At the RPBE level, the (110) surface of Pb3SnTe4 [P4/mmm] shows a DFT-RPBE adsorption energy E_ads of O of 1.73 eV.

At the RPBE level, the Hf₂Sb₃Te (201̄) surface [Cm] shows a DFT-RPBE adsorption energy E_ads of O of -0.94 eV, a RPBE-calculated adsorption energy E_ads for CO of -0.88 eV and an E_ads(O) − E_ads(CO) (RPBE) of -0.06 eV.

According to RPBE, the Fe₅Co₄ (110) surface [I4/mmm] has a DFT-RPBE adsorption energy E_ads of O of -0.56 eV.

According to RPBE, the (111) surface of NiRhP [P4/nmm] has a DFT-RPBE adsorption energy E_ads of O of 0.83 eV, a DFT-RPBE adsorption energy E_ads of N of 0.94 eV and a ΔE_N* − ΔE_O* (RPBE) of 0.119 eV.

At the RPBE level, the (112) surface of CuAu-ordered InGaSb2 [P-4m2] (remark: relaxed again to a volume 9% larger than its try's) shows a DFT-RPBE adsorption energy E_ads of O of 0.66 eV, a RPBE-calculated adsorption energy E_ads for CO of -0.08 eV and an E_ads(O) − E_ads(CO) (RPBE) of 0.74 eV.

At the RPBE level, the HfTiN (100) surface [Cmmm] shows a DFT-RPBE adsorption energy E_ads of O of -2.80 eV, a RPBE-calculated adsorption energy E_ads for CO of -2.08 eV and an E_ads(O) − E_ads(CO) (RPBE) of -0.71 eV.

According to RPBE, the Hf₂Mo₂C₃ (311̄) surface [C2/m] has a DFT-RPBE adsorption energy E_ads of O of -1.553 eV.

According to RPBE, the (01-12) surface of YScO2 [R-3m] has a DFT-RPBE adsorption energy E_ads of O of -3.13 eV, a DFT-RPBE adsorption energy E_ads of Cl of -2.82 eV and a ΔE_O* − ΔE_Cl* (RPBE) of -0.31 eV.

According to RPBE, the HfNb₂C₂ (011̄5) surface [R3̄m] (slab: large) has a DFT-RPBE adsorption energy E_ads of O of -2.631 eV.

According to RPBE, the Ba₄O₃ (0001) surface [R3̄m] has a DFT-RPBE adsorption energy E_ads of O of -2.42 eV, a DFT-RPBE adsorption energy E_ads of Cl of -2.97 eV and a ΔE_O* − ΔE_Cl* (RPBE) of 0.55 eV.

According to RPBE, the W₇Mo₅ (130) surface [Cmmm] has a DFT-RPBE adsorption energy E_ads of O of -1.51 eV.

At the RPBE level, the Sc₄GeN₃ (101̄0) surface [P6₃/mmc] shows a DFT-RPBE adsorption energy E_ads of O of -1.055 eV.

At the RPBE level, the TaNi₆Ga (112) surface [P4/mmm] shows a DFT-RPBE adsorption energy E_ads of O of -0.98 eV, a DFT-RPBE adsorption energy E_ads of S of -2.30 eV and a ΔE_O* − ΔE_S* (RPBE) of 1.32 eV.

At the RPBE level, the (001) face of umangite (Cu₃Se₂) shows a DFT-RPBE adsorption energy E_ads of O of 2.28 eV.

According to RPBE, the (112) surface of BaAu3Si [I4mm] has a DFT-RPBE adsorption energy E_ads of O of -0.78 eV.

At the RPBE level, the (121) surface of YNiO3 [Pnma] shows a DFT-RPBE adsorption energy E_ads of O of 2.36 eV, a DFT-RPBE adsorption energy E_ads of Cl of 0.15 eV and a ΔE_O* − ΔE_Cl* (RPBE) of 2.21 eV.